Compound  Symmetry  Case  Method  Remark  Result  measured
Cd4S3Te  R-3m  -  LDA  -  computed band gap 0.00 eV  -
L12 MnPt3  -  at 3 GPa  r2SCAN  -  density of states within about 0.2 eV of the Fermi level 0.701 states/eV per atom; mean Fermi velocity 4.811 10⁵ m/s; spin polarisation near the Fermi level 21.87 %; largest spin moment on one atom 4.028 μB  MnPt3 (Cu3Au type, Pm-3m) at ambient pressure: ordered moment 3.6 μB (for Mn, 77 K, neutron diffraction and magnetization)
magnesium cobalt germanide (MgCo6Ge6)  P6/mmm  +0.5% biaxial strain in the (10-10) plane  SevenNet-0 (machine-learned potential)  -  energy relative to the unstrained cell 0.509 meV/atom; mean in-plane stress, positive in tension 1.231 GPa  -
SrZrPd4Ga4 intermetallic  P4mm  -  r2SCAN  -  computed band gap 0.00 eV  -
magnesium zinc oxide (MgZnO2)  R-3m  +2% biaxial strain in the (0001) plane, other dimensions held  PBE  -  static permittivity 23.0  -
SiSn  Pmma  -  r2SCAN  -  volume 27.0 Å³ per atom  -
ST12 Ge  -  -0.75% uniaxial strain along [110]  GFN1-xTB (tight binding)  -  computed smallest direct gap 0.511 eV  -
MoSeTe  -  sheet  HSE06  doubtful  ionization potential 5.13 eV  -
Hf2VWMn4 intermetallic  R-3m  -  PET-OMat-S (machine-learned potential)  -  energy of formation -0.16 eV per atom  -
GeSe  -  two-dimensional structure  revPBE  doubtful  mean electron mass 0.20 electron masses  -
Bi2Te2S  -  two-dimensional structure, +3.6% uniaxial strain along a shortest lattice vector, other dimensions held  PET-OMat-S (machine-learned potential)  without LO-TO splitting  top optical phonon 214 cm⁻¹  -
Fe6CoNi intermetallic  Amm2  -  r2SCAN  -  computed band gap 0.00 eV  -
Cd3ZnS2Se2  Pm  +1.5% uniaxial strain along [010]  Stillinger-Weber (force field)  -  volume 25.1 Å³ per atom  -
lithium calcium aluminum phosphide (LiCaAlP2)  Pmmm  -  PBE  -  bulk modulus 40 GPa  -
TaNbAsSb  Pc  -  PET-OMat-S (machine-learned potential)  -  volume 19.7 Å³ per atom  -
europium strontium titanium oxide (EuSrTi2O6)  I-42m  +1% biaxial strain in the (100) plane  MACE-MPA-0 (machine-learned potential)  -  volume 12.4 Å³ per atom  -